Computed values

We ran BEEF-vdW on BaIr2PdGa4 in R-3m and found that its density of states within about 0.2 eV of the Fermi level is 0.358 states/eV per atom. When a thin film exposing the (100) face of Ru2Co3 (slab thickness ca. 11 Å, Miller indices {211} in the underlying cubic lattice, Ag substitution at the outermost Ru positions) is calculated with DFT-HSE06, the density of states within about 0.2 eV of the Fermi level is 0.340 states/eV per atom, the spin polarisation near the Fermi level is -23.31 % and the largest spin moment on one atom is 2.237 μB. We ran DFT-r2SCAN on a (110) film of CaLaS2 (about 12 Å thick ({100} on the underlying cubic axes), with Mg for the outermost Ca) and found that its density of states within about 0.2 eV of the Fermi level is 0.406 states/eV per atom. We ran N12-SX on the (001) surface plane of ordered Ba0.5Sr0.5 in I4_1/amd (film 9.6 angstroms in thickness) and found that its density of states within about 0.2 eV of the Fermi level is 1.187 states/eV per atom. We ran MS0 on the (11-20) surface plane of RhAl3 in P6_3/mmc (film 6.4 angstroms in thickness) and found that its density of states within about 0.2 eV of the Fermi level is 0.334 states/eV per atom. We ran r2SCAN+D3(BJ)-ATM on MgCu2In in P63/mmc and found that its density of states within about 0.2 eV of the Fermi level is 0.274 states/eV per atom. When the (100) surface of Co2Al in Cmmm (4.0 Å film) is calculated with DFT-PBEsol, the density of states within about 0.2 eV of the Fermi level is 1.413 states/eV per atom, the spin polarisation near the Fermi level is -60.72 % and the largest spin moment on one atom is 1.801 μB. We ran r2SCAN+rVV10 on Pd2AgCuIn in R3m and found that its density of states within about 0.2 eV of the Fermi level is 0.404 states/eV per atom. We ran DFT-HSE06 on the (110) surface of CaMg2Y3 in P4/mmm (7.9 Å film) and found that its density of states within about 0.2 eV of the Fermi level is 0.774 states/eV per atom. We ran DFT-PBEsol on the (100) surface plane of SrPt2Zn4 in P4_2/mnm (film 11.5 angstroms in thickness) and found that its density of states within about 0.2 eV of the Fermi level is 0.332 states/eV per atom. When the (110) surface of CuSn2 in Fm-3m (11.3 Å film) is calculated with DFT-r2SCAN (remark: doubtful), the density of states within about 0.2 eV of the Fermi level is 0.478 states/eV per atom. When Zr4Ru in I4/m is calculated with HSEsol, the density of states within about 0.2 eV of the Fermi level is 0.877 states/eV per atom. When the (101) surface of Co8Sn in I4/mmm (9.7 Å film) is calculated with DFT-HSE06 (remark: doubtful: the run may have ended in a false, metastable or unconverged electronic or spin state), the density of states within about 0.2 eV of the Fermi level is 0.184 states/eV per atom, the spin polarisation near the Fermi level is 5.48 % and the largest spin moment on one atom is 2.214 μB. We ran r2SCAN+rVV10 on the (110) surface plane of Zr2MoRh in Fm-3m (film 9.2 angstroms in thickness) and found that its density of states within about 0.2 eV of the Fermi level is 0.973 states/eV per atom. We ran DFT-r2SCAN on the (100) surface of MgLaIrGe2 in I-4m2 (10.4 Å film) and found that its density of states within about 0.2 eV of the Fermi level is 0.508 states/eV per atom. We ran DFT-r2SCAN on the (100) surface plane of Ni6SnSe2 in I4mm (film 5.5 angstroms in thickness) and found that its density of states within about 0.2 eV of the Fermi level is 0.799 states/eV per atom. When the (100) surface plane of LaIrAl3 in I4mm (film 6.4 angstroms in thickness) is calculated with DFT-HSE06, the density of states within about 0.2 eV of the Fermi level is 0.503 states/eV per atom. We ran DFT-r2SCAN on the (11-20) surface plane of MgTi2C in R3m (film 9.2 angstroms in thickness) and found that its density of states within about 0.2 eV of the Fermi level is 0.741 states/eV per atom. When SnTe3 in P4/nmm is calculated with DFT-PBEsol, the density of states within about 0.2 eV of the Fermi level is 0.447 states/eV per atom. When the (101) surface plane of Co4PdAl5 in P4/mmm (film 5.5 angstroms in thickness) is calculated with LDA+SOC, the density of states within about 0.2 eV of the Fermi level is 0.985 states/eV per atom, the largest spin moment on one atom is 1.312 μB and the largest orbital moment on one atom, in size is 0.112 μB. When the (001) surface of UMoC2 in Pnma (16.5 Å film) is calculated with DFT-HSE06, the density of states within about 0.2 eV of the Fermi level is 0.427 states/eV per atom. We ran DFT-HSE06 on a thin film exposing the (110) face of WIr2Al (≈10-Å-thick layer) and found that its density of states within about 0.2 eV of the Fermi level is 0.476 states/eV per atom. We ran DFT (LDA) on the (10-10) surface plane of Zr3PtNi2Zn3 in P-62m (film 18.0 angstroms in thickness) and found that its density of states within about 0.2 eV of the Fermi level is 0.802 states/eV per atom. When the (100) surface plane of Ca3Pt2Au in Cmmm (film 7.4 angstroms in thickness) is calculated with DFT-r2SCAN, the density of states within about 0.2 eV of the Fermi level is 0.319 states/eV per atom.